According to r2SCAN+rVV10, hexagonal KZnAs in P6$_3$/mmc, #194 has a heat of formation of -0.59 eV per atom.
At the revTPSS level, tetragonal Fe$_5$Al$_4$Si in P4/mmm, #123 shows a heat of formation of -0.38 eV per atom.